First-principles data

* AgCu5P (P4/mmm), Te substituting for P, 1 in 4: r2SCAN density of states within about 0.4 eV of the Fermi level 0.317 states/eV per atom
* Au<sub>6</sub>Cu<sub>2</sub>Ga (C2/m), neutral gold-on-copper antisite defect (AuCu), periodic cell with 36 atoms: PBEsol density of states within about 0.4 eV of the Fermi level 0.291 states/eV per atom
* WMnFeAl (F-43m): HSE12s density of states within about 0.4 eV of the Fermi level 0.155 states/eV per atom
* TaNb<sub>7</sub>AsP<sub>7</sub> (P2): v2-sregTM density of states within about 0.4 eV of the Fermi level 0.247 states/eV per atom
* CoCuAl<sub>6</sub> (Pmmm): PBEsol density of states within about 0.4 eV of the Fermi level 0.454 states/eV per atom
* cubic spinel CuRh<sub>2</sub>O<sub>4</sub>, neutral vacancy on the rhodium sublattice (VRh), periodic cell with 28 atoms: AM05 density of states within about 0.4 eV of the Fermi level 0.858 states/eV per atom, net spin moment of the cell 0.008 μB, largest spin moment on one atom 0.001 μB
* Nb<sub>4</sub>InGaC<sub>2</sub> (P-6m2), neutral vacancy on the indium sublattice (VIn), periodic cell with 32 atoms: HSE06 density of states within about 0.4 eV of the Fermi level 0.361 states/eV per atom
* CrAl (P4/nmm), neutral vacancy on the aluminum sublattice (VAl), periodic cell with 32 atoms: r2SCAN density of states within about 0.4 eV of the Fermi level 0.617 states/eV per atom
* BaSr2Cu (R3m): WC density of states within about 0.4 eV of the Fermi level 0.841 states/eV per atom
* Co<sub>4</sub>GaAl<sub>3</sub> (Pmmm), neutral vacancy on the cobalt sublattice (VCo) (next to 4 Al and 4 Ga), periodic cell with 32 atoms: AM05 density of states within about 0.4 eV of the Fermi level 0.463 states/eV per atom
* NiCu<sub>15</sub> (P-6m2): SOGGA11 density of states within about 0.4 eV of the Fermi level 0.380 states/eV per atom
* Hf<sub>2</sub>PdNi<sub>3</sub>Al<sub>2</sub> (P3m1): r2SCAN density of states within about 0.4 eV of the Fermi level 0.526 states/eV per atom
* CaY<sub>2</sub>Au<sub>2</sub>CuIn<sub>3</sub> (Cm), gold-site palladium (PdAu), 1 in every 6 substituted: PBEsol density of states within about 0.4 eV of the Fermi level 0.491 states/eV per atom
* BaCu4Se3 (Cmcm), Bi substituting for Se (6-fold site), 1 in 12: PBEsol density of states within about 0.4 eV of the Fermi level 0.232 states/eV per atom
* Rh<sub>7</sub>In (Fm-3m), neutral vacancy on the rhodium sublattice (VRh) (next to 2 In and 10 Rh), periodic cell with 32 atoms: r²SCAN+rVV10 density of states within about 0.4 eV of the Fermi level 1.047 states/eV per atom
* Y<sub>7</sub>Sc<sub>7</sub>Te<sub>2</sub>Se<sub>12</sub> (R3), far configuration: HSE06 density of states within about 0.4 eV of the Fermi level 0.478 states/eV per atom
* B2 PdCu (Pm-3m), Ga substituting for Cu, 3.7% Ga: HLE17 (remark: doubtful) density of states within about 0.4 eV of the Fermi level 0.258 states/eV per atom
* TaMo<sub>4</sub> (I4/mmm): BEEF-vdW density of states within about 0.4 eV of the Fermi level 0.507 states/eV per atom
* CsKUBr<sub>6</sub> (F-43m): HSE06 (remark: doubtful) density of states within about 0.4 eV of the Fermi level 0.467 states/eV per atom, spin polarisation near the Fermi level 100 %
* HfTa3C2 (P-3m1), Y substituting for Hf, 1 in 6: r²SCAN-L density of states within about 0.4 eV of the Fermi level 0.526 states/eV per atom
* Be<sub>12</sub>W (I4/mmm), neutral interstitial hydrogen (H<sub>i</sub>), periodic cell with 52 atoms: rVV10 density of states within about 0.4 eV of the Fermi level 0.163 states/eV per atom
* MgPd<sub>2</sub>Zn (P4/mmm): HSE06 density of states within about 0.4 eV of the Fermi level 0.192 states/eV per atom, shear modulus (Hill average) 60.47 GPa, Young's modulus (Hill average) 155.4 GPa, elastic constant C11 183.7 GPa, elastic constant C12 88.85 GPa, elastic constant C13 95.74 GPa
* FePdNi6 (P-6m2), Co substituting for Ni (site 1 of 2), 1 in 18: r²SCAN+rVV10 density of states within about 0.4 eV of the Fermi level 0.977 states/eV per atom, spin polarisation near the Fermi level -69.99 %, net spin moment of the cell 24.61 μB, largest spin moment on one atom 3.236 μB
* Ba<sub>3</sub>YHf<sub>2</sub>O<sub>9</sub> (P-3m1), neutral vacancy on the hafnium sublattice (VHf), periodic cell with 30 atoms: HISS+SOC density of states within about 0.4 eV of the Fermi level 0.507 states/eV per atom